Calculated properties

Calculations on Ti2Nb2C3N (Cmmm) with r²SCAN yield a density of states within about 0.2 eV of the Fermi level of 0.318 states/eV per atom. Calculations on Ge4C (R3m) with GFN1-xTB (tight binding) yield a density of states within about 0.2 eV of the Fermi level of 0.131 states/eV per atom.